Simulation summary

1. Br5 Cl1 Cs1 In2 Y1 in P1: PBEsol (remark: doubtful) CBM effective mass 2.37 m₀
2. P4 Ru1 Sn4 in P1: rev-vdW-DF2 CBM effective mass 0.23 m₀
3. Ge1 N4 Sc2 Zn1 in I$\bar{4}$: PBEsol CBM effective mass 1.23 m₀
4. Mg3Y2O6 in R3m: r2SCAN (remark: doubtful) CBM effective mass 0.69 m₀
5. ordered AlP$_{0.6}$Sb$_{0.4}$ in I$\bar{4}$m2: r2SCAN (remark: doubtful) CBM effective mass 0.49 m₀
6. Ge1 O12 Si2 Sn1 Sr4 in P1: HLE16 CBM effective mass 1.14 m₀
7. K3NaSiCN4 in Cm: HSE06 CBM effective mass 0.61 m₀
8. Rb2AgAlI6 in Fm-3m: r2SCAN CBM effective mass 0.16 m₀
9. Ca2 Cd1 Te6 Zn3 in P3m1: LDA CBM effective mass 0.12 m₀
10. lithium thiogallate in I$\bar{4}$2d: PBEsol CBM effective mass 0.33 m₀
11. Al2 Ga2 In1 Sb5 in I$\bar{4}$m2: r2SCAN+D3(BJ)-ATM+SOC CBM effective mass 0.06 m₀
12. KAuSe in Cmcm: r2SCAN (remark: doubtful) CBM effective mass 0.41 m₀